crystal & system & theory & remark & core-level C 1s binding-energy shift (relative to C bonded to 3 H and N in gaseous Ta(NMe2)5) [eV] \\
\hline
pristine surface of amorphous InGaZnO₄ & C atom (in C10H30N5Ta; bonded to 3 H and N; one of 10 alike) of reacted Ta(NMe2)5 (split into C8H24N4Ta (on Ga and O) and C2H6N (on Ga)), coverage 0.86 per nm² & PBEsol ΔSCF on r2SCAN+rVV10 geometries & not checked against measurements; one small patch, and a learned potential made the glass; other products may be lower & 0.48 \\